Na<sub>2</sub>LaBiTeS<sub>3</sub> (space group Pm, No. 6), +1% strain along the [001] axis, no transverse cell relaxation by r2SCAN -> calculated E<sub>g</sub> (direct) 2.369 eV
AgCu<sub>6</sub>Ge (space group P-6m2, No. 187) by HISS -> calculated VBM–CBM gap 0.00 eV